Simulation summary

| Compound | Case | Functional | Remark | Result |
|---|---|---|---|---|
| dangling bond of Si3≡C• type near the SiO2 interface with both polar faces of 4H-SiC (model 4) | 0.8 Å into the 4H-SiC from interface 2, the C face, (000-1), of 4H-SiC against SiO2, total charge 0, reaction: C• + H2 → C-H + H | r2SCAN+rVV10 | one path at one site in one model; the same calculation in HSE06 missed its lab check | energy of the transition state relative to the neutral dangling bond alone and H2 in the gas 0.89 eV; reaction energy from separated reactants to separated products 0.29 eV |
| three-Ga-backed N dangling-bond trap near Si3N4 on polar-face Al0.25Ga0.75N | 0.9 Å into the Al0.25Ga0.75N from interface 2, the N face, (000-1), of Al0.25Ga0.75N against Si3N4, total charge 0, reaction: N• + H2 → N-H + H | DFT (r2SCAN) | one path at one site in one model; the released atom ends up bonded, not free; not checked against measurements | energy of the transition state relative to the neutral dangling bond alone and H2 in the gas 0.80 eV; energy of the final state relative to the neutral dangling bond alone and H2 in the gas -0.27 eV; reaction energy from separated reactants to separated products 0.07 eV |
| an N dangling bond (backed by two Si and one Ga) near the interface of Si3N4 on the polar faces of GaN | 1.1 Å into the amorphous Si3N4 from interface 1, the Ga face, (0001), of GaN against Si3N4, total charge 0, reaction: N• + H2 → N-H + H | hybrid DFT (HSE06) | one path at one site in one model; the released atom ends up bonded, not free; an end point may not be fully relaxed; more than one step, with one saddle converged; not checked against measurements | energy of the transition state relative to the neutral dangling bond alone and H2 in the gas 2.04 eV |
| three-Ga-backed N dangling-bond trap near SiO2 on polar-face GaN | 0.8 Å into the GaN from interface 2, the N face, (000-1), of GaN against SiO2, total charge 0, reaction: N• + H2 → N-H + H | DFT (r2SCAN) | one path at one site in one model; a higher saddle may be missing; not checked against measurements | energy of the transition state relative to the neutral dangling bond alone and H2 in the gas 0.60 eV |
| threefold-coordinated Ge atom bonded to three Si atoms near the interface of strain-relaxed Si0.75Ge0.25(001) with SiO2 | 0.5 Å into the Si0.75Ge0.25 from interface 2, total charge 0, reaction: Ge• + H2 → Ge-H + H | r2SCAN+rVV10 | one path at one site in one model; the released atom ends up bonded, not free; the same calculation in HSE06 missed its lab check | energy of the transition state relative to the neutral dangling bond alone and H2 in the gas 0.87 eV; energy of the final state relative to the neutral dangling bond alone and H2 in the gas -0.01 eV; reaction energy from separated reactants to separated products 1.31 eV |